Relaxed structures from a DFT study of HI adsorbed on Rh(111) precovered with 1.3 hfac per nm²

They can include metastable forms and reference structures, such as a clean host or a free molecule. Learned potentials proposed many of the starting structures, and made any amorphous part.

A slab (C10F12H3IO4Rh100), relaxed in rev-vdW-DF2 with the first 50 atoms held:
130
Lattice="13.4753 0 0 -6.7377 11.67 0 0 0 25" pbc="T T F"
Rh 0 1.556 6
Rh 2.695 1.556 6
Rh 5.39 1.556 6
Rh 8.085 1.556 6
Rh 10.78 1.556 6
Rh -1.347 3.89 6
Rh 1.348 3.89 6
Rh 4.043 3.89 6
Rh 6.738 3.89 6
Rh 9.433 3.89 6
Rh -2.695 6.224 6
Rh 0 6.224 6
Rh 2.695 6.224 6
Rh 5.39 6.224 6
Rh 8.085 6.224 6
Rh -4.043 8.558 6
Rh -1.347 8.558 6
Rh 1.348 8.558 6
Rh 4.043 8.558 6
Rh 6.738 8.558 6
Rh -5.39 10.892 6
Rh -2.695 10.892 6
Rh 0 10.892 6
Rh 2.695 10.892 6
Rh 5.39 10.892 6
Rh 1.348 0.778 8.2
Rh 4.043 0.778 8.2
Rh 6.738 0.778 8.2
Rh 9.433 0.778 8.2
Rh 12.128 0.778 8.2
Rh 0 3.112 8.2
Rh 2.695 3.112 8.2
Rh 5.39 3.112 8.2
Rh 8.085 3.112 8.2
Rh 10.78 3.112 8.2
Rh -1.347 5.446 8.2
Rh 1.348 5.446 8.2
Rh 4.043 5.446 8.2
Rh 6.738 5.446 8.2
Rh 9.433 5.446 8.2
Rh -2.695 7.78 8.2
Rh 0 7.78 8.2
Rh 2.695 7.78 8.2
Rh 5.39 7.78 8.2
Rh 8.085 7.78 8.2
Rh -4.043 10.114 8.2
Rh -1.347 10.114 8.2
Rh 1.348 10.114 8.2
Rh 4.043 10.114 8.2
Rh 6.738 10.114 8.2
Rh 8.078 0 10.35
Rh 10.782 0.004 10.346
Rh 6.732 2.329 10.348
Rh 5.384 4.664 10.343
Rh 2.695 9.331 10.345
Rh 0.006 0.005 10.352
Rh 2.697 0.006 10.371
Rh -1.333 2.342 10.356
Rh 1.373 2.333 10.426
Rh 4.04 2.328 10.365
Rh 9.429 2.345 10.355
Rh 2.689 4.642 10.402
Rh -2.696 4.671 10.353
Rh 0.011 4.669 10.376
Rh 8.055 4.66 10.405
Rh -1.328 6.984 10.391
Rh 1.347 6.99 10.362
Rh 4.039 6.994 10.354
Rh 6.744 6.999 10.366
Rh 9.432 6.999 10.371
Rh -5.391 9.338 10.352
Rh -2.69 9.343 10.386
Rh 0.013 9.32 10.387
Rh 5.363 9.321 10.396
Rh -1.367 11.658 10.368
Rh -0.019 1.548 12.527
Rh 8.109 1.558 12.513
Rh 10.788 1.569 12.52
Rh -1.38 3.884 12.517
Rh 9.429 3.884 12.521
Rh 4.057 3.964 12.542
Rh -2.694 6.232 12.522
Rh 5.402 6.273 12.497
Rh -4.049 8.56 12.521
Rh -1.342 8.559 12.522
Rh 1.348 8.648 12.549
Rh 6.726 8.579 12.519
Rh -5.422 10.883 12.516
Rh 0.006 10.912 12.516
Rh 5.384 10.915 12.521
Rh 2.705 10.95 12.508
Rh 5.433 1.538 12.554
Rh 1.348 3.897 12.578
Rh 6.706 3.881 12.575
Rh 2.721 6.234 12.558
Rh 8.089 6.238 12.618
Rh 4.015 8.591 12.598
Rh -2.691 10.883 12.584
Rh 2.715 1.548 12.749
Rh 0.005 6.243 12.764
O 2.581 8.317 14.248
O 5.326 3.62 14.274
C 5.1 2.251 14.474
C 2.38 6.951 14.476
O 1.047 4.206 14.57
O -2.987 11.184 14.57
C 3.639 1.964 14.664
C 0.924 6.652 14.675
C 3.081 0.642 14.754
C 0.371 5.329 14.757
H 3.064 2.771 15.137
I 8.074 5.967 15.244
H 0.362 7.452 15.173
F -1.576 4.05 15.333
F -5.586 11.01 15.325
F 7.311 2.185 15.406
H 6.753 4.971 15.387
F 4.604 6.829 15.384
C 6.03 1.756 15.594
C 3.3 6.511 15.625
C 1.864 0.448 15.673
F 6.066 0.42 15.722
F 1.017 1.497 15.675
C -0.837 5.133 15.685
F -1.67 6.205 15.715
F 3.248 5.19 15.879
F 5.625 2.272 16.788
F 2.949 7.155 16.768
F 2.29 0.259 16.944
F -0.404 4.924 16.948

A slab (C10F12H3IO4Rh100), relaxed in rev-vdW-DF2 with the first 50 atoms held:
130
Lattice="13.4753 0 0 -6.7377 11.67 0 0 0 25" pbc="T T F"
Rh 0 1.556 6
Rh 2.695 1.556 6
Rh 5.39 1.556 6
Rh 8.085 1.556 6
Rh 10.78 1.556 6
Rh -1.347 3.89 6
Rh 1.348 3.89 6
Rh 4.043 3.89 6
Rh 6.738 3.89 6
Rh 9.433 3.89 6
Rh -2.695 6.224 6
Rh 0 6.224 6
Rh 2.695 6.224 6
Rh 5.39 6.224 6
Rh 8.085 6.224 6
Rh -4.043 8.558 6
Rh -1.347 8.558 6
Rh 1.348 8.558 6
Rh 4.043 8.558 6
Rh 6.738 8.558 6
Rh -5.39 10.892 6
Rh -2.695 10.892 6
Rh 0 10.892 6
Rh 2.695 10.892 6
Rh 5.39 10.892 6
Rh 1.348 0.778 8.2
Rh 4.043 0.778 8.2
Rh 6.738 0.778 8.2
Rh 9.433 0.778 8.2
Rh 12.128 0.778 8.2
Rh 0 3.112 8.2
Rh 2.695 3.112 8.2
Rh 5.39 3.112 8.2
Rh 8.085 3.112 8.2
Rh 10.78 3.112 8.2
Rh -1.347 5.446 8.2
Rh 1.348 5.446 8.2
Rh 4.043 5.446 8.2
Rh 6.738 5.446 8.2
Rh 9.433 5.446 8.2
Rh -2.695 7.78 8.2
Rh 0 7.78 8.2
Rh 2.695 7.78 8.2
Rh 5.39 7.78 8.2
Rh 8.085 7.78 8.2
Rh -4.043 10.114 8.2
Rh -1.347 10.114 8.2
Rh 1.348 10.114 8.2
Rh 4.043 10.114 8.2
Rh 6.738 10.114 8.2
Rh 1.348 2.33 10.344
Rh -0.006 4.67 10.349
Rh 2.696 4.676 10.346
Rh -1.354 6.994 10.345
Rh -2.703 9.33 10.344
Rh 8.092 0 10.357
Rh -1.333 2.316 10.387
Rh 4.015 2.321 10.394
Rh 6.737 2.336 10.352
Rh 9.441 2.341 10.384
Rh 5.395 4.674 10.351
Rh 8.086 4.674 10.37
Rh 10.762 4.654 10.366
Rh 1.344 7.024 10.377
Rh 4.054 7.012 10.358
Rh 6.762 7 10.423
Rh 9.429 6.995 10.363
Rh -0.029 9.324 10.403
Rh 2.693 9.338 10.363
Rh 5.401 9.337 10.378
Rh 8.081 9.31 10.401
Rh -4.045 11.663 10.351
Rh -1.338 11.665 10.371
Rh 4.065 11.65 10.389
Rh 6.738 11.658 10.363
Rh 5.378 1.577 12.52
Rh 8.077 1.56 12.519
Rh 10.788 1.555 12.523
Rh -1.343 3.904 12.515
Rh 1.357 3.946 12.507
Rh 4.035 3.914 12.52
Rh 6.704 3.881 12.514
Rh 0.014 6.214 12.513
Rh 2.705 6.236 12.523
Rh 5.37 6.217 12.527
Rh -4.032 8.629 12.543
Rh 4.016 8.553 12.52
Rh -2.683 10.94 12.501
Rh 2.71 10.917 12.517
Rh 0.003 1.645 12.552
Rh 2.671 1.591 12.595
Rh 9.433 3.877 12.582
Rh -2.658 6.195 12.551
Rh -1.403 8.539 12.562
Rh 1.327 8.548 12.588
Rh 6.74 8.564 12.574
Rh -5.36 10.901 12.553
Rh -0.013 10.929 12.584
Rh 8.099 6.213 12.744
Rh 5.404 10.91 12.78
O 1.261 1.317 14.245
O -2.755 8.254 14.28
C -2.997 6.888 14.475
C -5.67 11.62 14.473
O 9.098 4.165 14.564
O 6.48 8.871 14.569
C 9.014 6.617 14.662
C 6.352 11.318 14.682
C 8.443 5.3 14.752
C 5.804 9.992 14.767
I 0.605 9.887 14.942
H 8.447 7.43 15.134
H 12.529 0.445 15.186
F 6.505 4.015 15.328
H -0.886 9.244 15.348
F -3.426 11.453 15.335
F -0.776 6.719 15.385
F 3.881 8.699 15.388
C -2.082 6.371 15.597
C -4.732 11.175 15.608
C 7.225 5.118 15.671
F 6.385 6.173 15.67
C 4.624 9.787 15.724
F -2.117 5.041 15.761
F 3.783 10.854 15.779
F -4.817 9.861 15.885
F 1.695 0.178 16.747
F -2.439 6.942 16.781
F 7.65 4.931 16.943
F 5.088 9.579 16.976

A slab (C10F12H3IO4Rh100), relaxed in rev-vdW-DF2 with the first 50 atoms held:
130
Lattice="13.4753 0 0 -6.7377 11.67 0 0 0 25" pbc="T T F"
Rh 0 1.556 6
Rh 2.695 1.556 6
Rh 5.39 1.556 6
Rh 8.085 1.556 6
Rh 10.78 1.556 6
Rh -1.347 3.89 6
Rh 1.348 3.89 6
Rh 4.043 3.89 6
Rh 6.738 3.89 6
Rh 9.433 3.89 6
Rh -2.695 6.224 6
Rh 0 6.224 6
Rh 2.695 6.224 6
Rh 5.39 6.224 6
Rh 8.085 6.224 6
Rh -4.043 8.558 6
Rh -1.347 8.558 6
Rh 1.348 8.558 6
Rh 4.043 8.558 6
Rh 6.738 8.558 6
Rh -5.39 10.892 6
Rh -2.695 10.892 6
Rh 0 10.892 6
Rh 2.695 10.892 6
Rh 5.39 10.892 6
Rh 1.348 0.778 8.2
Rh 4.043 0.778 8.2
Rh 6.738 0.778 8.2
Rh 9.433 0.778 8.2
Rh 12.128 0.778 8.2
Rh 0 3.112 8.2
Rh 2.695 3.112 8.2
Rh 5.39 3.112 8.2
Rh 8.085 3.112 8.2
Rh 10.78 3.112 8.2
Rh -1.347 5.446 8.2
Rh 1.348 5.446 8.2
Rh 4.043 5.446 8.2
Rh 6.738 5.446 8.2
Rh 9.433 5.446 8.2
Rh -2.695 7.78 8.2
Rh 0 7.78 8.2
Rh 2.695 7.78 8.2
Rh 5.39 7.78 8.2
Rh 8.085 7.78 8.2
Rh -4.043 10.114 8.2
Rh -1.347 10.114 8.2
Rh 1.348 10.114 8.2
Rh 4.043 10.114 8.2
Rh 6.738 10.114 8.2
Rh 1.344 7.006 10.349
Rh -2.703 9.329 10.346
Rh 5.385 0.001 10.351
Rh 8.093 0.001 10.354
Rh -1.33 2.317 10.39
Rh 1.346 2.338 10.357
Rh 4.01 2.322 10.393
Rh 6.737 2.338 10.352
Rh 9.442 2.343 10.385
Rh 0 4.663 10.368
Rh 2.692 4.671 10.359
Rh 5.39 4.67 10.353
Rh 8.089 4.673 10.37
Rh 10.767 4.655 10.371
Rh -1.351 6.994 10.352
Rh 4.055 7.009 10.355
Rh 6.764 6.999 10.421
Rh 9.43 6.994 10.363
Rh -0.032 9.323 10.395
Rh 2.695 9.338 10.354
Rh 5.403 9.338 10.375
Rh 8.079 9.308 10.398
Rh -4.051 11.662 10.352
Rh 4.068 11.654 10.393
Rh 6.738 11.659 10.363
Rh 8.073 1.541 12.521
Rh -0.004 1.632 12.545
Rh 5.391 1.563 12.521
Rh 10.782 1.552 12.524
Rh -1.352 3.908 12.517
Rh 4.054 3.91 12.52
Rh 6.709 3.876 12.514
Rh 5.374 6.218 12.525
Rh 0.016 6.253 12.507
Rh 2.711 6.263 12.511
Rh -4.025 8.626 12.535
Rh 1.333 8.572 12.522
Rh 4.007 8.56 12.516
Rh -2.663 10.941 12.507
Rh 0.011 10.913 12.525
Rh 2.681 10.9 12.527
Rh 2.678 1.569 12.58
Rh 9.436 3.879 12.585
Rh 1.359 3.964 12.599
Rh -2.654 6.209 12.556
Rh -1.368 8.576 12.603
Rh 6.74 8.561 12.573
Rh -5.363 10.893 12.552
Rh 8.101 6.211 12.743
Rh 5.397 10.906 12.768
O 1.238 1.281 14.258
O -2.808 8.29 14.251
C -3.015 6.927 14.471
C -5.7 11.581 14.479
O 9.139 4.179 14.572
O 6.436 8.847 14.565
C 9.002 6.626 14.662
C 6.319 11.291 14.684
C 8.459 5.3 14.754
C 5.762 9.97 14.76
H 8.422 7.43 15.134
H 12.497 0.42 15.186
I 1.587 3.998 15.26
F 6.535 3.984 15.317
F 3.821 8.681 15.332
F -3.464 11.408 15.347
F -0.815 6.919 15.436
H 1.678 5.625 15.511
C -2.087 6.457 15.604
C -4.768 11.141 15.619
F -2.014 5.116 15.72
C 7.239 5.096 15.667
F 6.382 6.14 15.666
C 4.553 9.772 15.686
F 3.718 10.836 15.713
F -4.868 9.834 15.917
F 1.66 0.169 16.75
F -2.524 6.944 16.794
F 7.659 4.912 16.94
F 4.987 9.561 16.95

A slab (C10F12H3IO4Rh100), relaxed in rev-vdW-DF2 with the first 50 atoms held:
130
Lattice="13.4753 0 0 -6.7377 11.67 0 0 0 25" pbc="T T F"
Rh 0 1.556 6
Rh 2.695 1.556 6
Rh 5.39 1.556 6
Rh 8.085 1.556 6
Rh 10.78 1.556 6
Rh -1.347 3.89 6
Rh 1.348 3.89 6
Rh 4.043 3.89 6
Rh 6.738 3.89 6
Rh 9.433 3.89 6
Rh -2.695 6.224 6
Rh 0 6.224 6
Rh 2.695 6.224 6
Rh 5.39 6.224 6
Rh 8.085 6.224 6
Rh -4.043 8.558 6
Rh -1.347 8.558 6
Rh 1.348 8.558 6
Rh 4.043 8.558 6
Rh 6.738 8.558 6
Rh -5.39 10.892 6
Rh -2.695 10.892 6
Rh 0 10.892 6
Rh 2.695 10.892 6
Rh 5.39 10.892 6
Rh 1.348 0.778 8.2
Rh 4.043 0.778 8.2
Rh 6.738 0.778 8.2
Rh 9.433 0.778 8.2
Rh 12.128 0.778 8.2
Rh 0 3.112 8.2
Rh 2.695 3.112 8.2
Rh 5.39 3.112 8.2
Rh 8.085 3.112 8.2
Rh 10.78 3.112 8.2
Rh -1.347 5.446 8.2
Rh 1.348 5.446 8.2
Rh 4.043 5.446 8.2
Rh 6.738 5.446 8.2
Rh 9.433 5.446 8.2
Rh -2.695 7.78 8.2
Rh 0 7.78 8.2
Rh 2.695 7.78 8.2
Rh 5.39 7.78 8.2
Rh 8.085 7.78 8.2
Rh -4.043 10.114 8.2
Rh -1.347 10.114 8.2
Rh 1.348 10.114 8.2
Rh 4.043 10.114 8.2
Rh 6.738 10.114 8.2
Rh 5.394 0 10.346
Rh -2.691 4.666 10.346
Rh -1.338 7.004 10.347
Rh 8.087 9.328 10.35
Rh -0.005 0.012 10.353
Rh 2.691 0.007 10.351
Rh 8.095 0 10.358
Rh 10.775 0 10.371
Rh -1.353 2.346 10.414
Rh 4.066 2.318 10.399
Rh 6.744 2.335 10.353
Rh 9.449 2.323 10.371
Rh 1.35 2.364 10.393
Rh 0.008 4.667 10.359
Rh 2.691 4.662 10.374
Rh 5.386 4.664 10.355
Rh 8.09 4.668 10.367
Rh -4.016 6.983 10.405
Rh 1.367 7.002 10.371
Rh 4.028 6.996 10.384
Rh 6.747 6.991 10.364
Rh -2.697 9.329 10.355
Rh 5.387 9.33 10.352
Rh 0.009 9.354 10.388
Rh 2.695 9.36 10.394
Rh 0.008 1.546 12.523
Rh 2.679 1.534 12.527
Rh -1.411 3.867 12.543
Rh 4.062 3.862 12.516
Rh 6.715 3.9 12.511
Rh 9.392 3.872 12.507
Rh 5.381 6.23 12.515
Rh -0.005 6.269 12.548
Rh -4.046 8.562 12.525
Rh -1.371 8.564 12.517
Rh 1.336 8.562 12.528
Rh 4.048 8.559 12.524
Rh 6.734 8.561 12.512
Rh -5.399 10.884 12.519
Rh -2.752 10.872 12.515
Rh -0.07 10.852 12.543
Rh 5.411 10.866 12.509
Rh 5.388 1.518 12.601
Rh 10.773 1.538 12.585
Rh 8.078 1.587 12.551
Rh -2.68 6.205 12.597
Rh 2.697 6.231 12.593
Rh 8.062 6.22 12.609
Rh 1.332 3.896 12.753
Rh 2.678 10.887 12.751
O 6.351 0.436 14.251
O -1.745 5.128 14.258
C 7.641 0.932 14.466
C -0.456 5.629 14.465
O 10.703 1.094 14.573
O 2.6 5.793 14.579
C 0.514 4.505 14.665
C 1.877 11.478 14.668
C 1.938 4.662 14.762
C 3.301 11.636 14.761
H 0.085 3.624 15.159
I 8.378 6.304 15.224
H 1.451 10.596 15.164
F 5.361 10.557 15.349
F 6.638 2.909 15.396
F 3.992 3.586 15.356
F -1.534 7.551 15.42
C 7.605 1.973 15.596
C -0.495 6.685 15.584
F 2.154 2.444 15.696
C 2.681 3.691 15.69
F 0.631 7.418 15.672
F 3.524 9.409 15.673
C 4.048 10.657 15.681
F 8.772 2.628 15.753
H 6.896 5.809 15.768
F 7.32 1.365 16.777
F -0.681 6.079 16.787
F 2.632 4.158 16.96
F 3.995 11.112 16.955
